Simulation summary

With DFT (PBEsol), we obtain for Sc2AlSi2 (space group No. 127) a bulk elastic modulus of 108 GPa. Calculations on NaMg4Ta4WRu2 (space group No. 123) with DFT (PBEsol) yield a bulk elastic modulus of 73 GPa.